Q: What does r²SCAN+U shifted to the HSE06 gap give for orthorhombic magnesium chromium vanadium oxide Mg₁₄CrVO₁₆ in Pmmm?
A: The zero-frequency electronic refractive index is 1.74, the clamped-ion dielectric permittivity ε(∞) is 3.04, the refractive index at a wavelength of 589 nm is 1.77, the long-wavelength Δn is 0.029, the double refraction for 589 nm light is 0.038 and the direct absorption edge (α = 1 μm⁻¹) is 2.81 eV.

Task: estimate the r²SCAN+U shifted to the HSE06 gap result for monoclinic indium aluminum chromium fluoride InAlCrF₆ in C2.
Answer: zero-frequency electronic refractive index 1.54, clamped-ion dielectric permittivity ε(∞) 2.38, refractive index at a wavelength of 589 nm 1.56, long-wavelength Δn 0.020, double refraction for 589 nm light 0.023 and Abbe number 34